Computed values

DFT (r2SCAN) gives an O vacancy with added NH near the interface of amorphous Al2O3 on amorphous InGaZnO4 (6.4 Å into the amorphous InGaZnO4 from interface 1) (remark: one site in one model; the defect moves or rebonds away from this site; a lower structure may be missing; the passivant doesn't stay bonded at the defect; not checked against measurements) a free-radical NH binding energy (positive for binding), total charge +2 unchanged of 0.95 eV.